First-principles data

| compound | case | theory | remark | centroid of the O K-edge X-ray absorption spectrum from 528 to 548 eV, broadened by 1 eV, aligned to the experimental peak of ZnO and averaged over the 4 O sites coordinated by 3 In and 1 Zn [eV] | spectral center of mass of the oxygen K-edge XAS within 528–548 eV, after 1 eV broadening and alignment to the measured ZnO peak, mean over the 4 oxygen sites whose bonded neighbors are 1 indium, 1 gallium and 1 zinc [eV] | mean change in the oxygen K-edge X-ray absorption onset energy of the same atom on introducing the defect (23 sites) [eV] | chemical shift of the O K absorption edge onset relative to the same atom with no defect (bottom of the range over 23 sites) [eV] | highest value over 23 sites of the oxygen K-edge X-ray absorption onset shift, referenced to the same atom without the defect [eV] | O K-edge NEXAFS onset shift scatter (1σ, N = 23 sites) [eV] |
|---|---|---|---|---|---|---|---|---|---|
| amorphous In-Ga-Zn-O (In:Ga:Zn = 4:2:3) | O atom (of those within 4 Å) whose 1s level changes most at an O vacancy (charge 0) | r2SCAN with half a core hole | such values missed their lab check; a learned potential made the glass; some sites may ionize in a larger cell; some sites include a lasting rearrangement of the glass | 538.24 | 538.98 | -0.38 | -1.08 | 0.11 | 0.29 |